Computed values

We ran TM on In<sub>6</sub>Sb<sub>2</sub>Se<sub>3</sub>S (Amm2, no. 38) (remark: doubtful: it includes the strain energy of another functional's geometry) and found that its formation energy is -0.3 eV/atom. When RuTiK<sub>2</sub>O<sub>6</sub> (Amm2, no. 38) is calculated with MACE-MPA-0 (machine-learned potential), the formation energy is -1.9 eV/atom. We ran WC on Mg<sub>2</sub>CaSb<sub>2</sub> (P-3m1, no. 164) (under 4 GPa) and found that its calculated smallest direct gap is 1.439 eV. When MnVZr<sub>2</sub> (R-3m, no. 166) is calculated with hybrid DFT (HSE06), the density of states within about 0.4 eV of the Fermi level is 0.618 states/eV per atom, the spin polarisation near the Fermi level is -17.97 % and the largest spin moment on one atom is 4.482 μB. We ran DFT-PBEsol on Mg<sub>4</sub>CdS<sub>2</sub>Se<sub>3</sub> (Imm2, no. 44) and found that its calculated band gap is 2.0 eV. When AlVO4 (F-43m) is calculated with TASK, the mean electron effective mass is 4.09 m_e. We ran PET-OMat-S (machine-learned potential) on ZnRh<sub>4</sub>Ge<sub>2</sub> (P4/mmm, no. 123) and found that its formation energy is -0.5 eV/atom. We ran DFT (r2SCAN) on Al<sub>2</sub>GeS (I-42d, no. 122) (biaxially strained by -0.5% in the (110) plane) and found that its volume is 22 Å³/atom. We ran PBE0 on TiSnO4 (I-4m2) and found that its volume is 13 Å³/atom. When Ca3Y2LuRh6 (Cmmm) is calculated with BEEF-vdW, the density of states within about 0.4 eV of the Fermi level is 0.416 states/eV per atom. We ran TASK on Ag<sub>2</sub>CaSeTe (P3m1, no. 156) (at the lattice parameters of SrAg<sub>2</sub>SeTe) and found that its calculated band gap is 1.5 eV. When AlGa<sub>3</sub>PSb<sub>3</sub> (Amm2, no. 38) is calculated with PET-OMat-S (machine-learned potential), the bulk modulus is 49 GPa. We ran DFT-PBEsol on chromatite (calcium chromate) (under 10 GPa) and found that its lattice constant a is 6.966 Å, its lattice constant c is 6.070 Å, its density is 3.520 g/cm³, its mean distance to the nearest neighbour is 1.734 Å, its shortest distance from Cr to its first shell of neighbours is 1.631 Å and its longest distance from Cr to its first shell of neighbours is 1.631 Å. Measurements on CaCrO4 (I41/amd) at ambient pressure find a density of 3.12 g/cm³. Measurements on CaCrO4 (tetragonal, I41/amd) at ambient pressure find a = 7.265 Å. When PtAu5 (C2/m) is calculated with DFT (r2SCAN), the lattice constant a is 9.553 Å, the lattice constant b is 2.963 Å, the lattice constant c is 7.992 Å, the density is 19.08 g/cm³, the mean distance to the nearest neighbour is 2.852 Å and the β of the conventional cell is 114.8 °. When RhAl<sub>2</sub> (C2/m, no. 12) is calculated with OFR2, the density of states within about 0.2 eV of the Fermi level is 0.444 states/eV per atom. When Pt<sub>3</sub>Si<sub>2</sub> (Cmcm, no. 63) is calculated with PET-OMat-S (machine-learned potential), the formation energy is -0.7 eV/atom.